First-principles data

| Crystal | Space group | System | Functional | Maximum S²σ/τ at room temperature [×10¹⁰ W/(m K² s)] | Maximum S²σ/τ at 600 K [×10¹⁰ W/(m K² s)] | Maximum S²σ/τ at 900 K [×10¹⁰ W/(m K² s)] |
|---|---|---|---|---|---|---|
| Hf2 N2 O1 | #139 | p-type carriers | r²SCAN with spin–orbit coupling | 48 | 91 | 130 |